First-principles data

crystal, symmetry, method, remark, relative energy E_rel vs. the WC-type polymorph [meV per atom]
hexagonal VN, P6_3/mmc, r²SCAN, doubtful: it includes the strain energy of another functional's geometry, 102.4
cubic WP, Fm-3m, WC, doubtful: it includes the strain energy of another functional's geometry, 822.6
NbN, P63mc, PET-OMat-S (machine-learned potential), -, 429.2
cubic MoP, F-43m, WC, doubtful: it includes the strain energy of another functional's geometry, 1010
WN, P63/mmc, r²SCAN, doubtful: it includes the strain energy of another functional's geometry, -85.85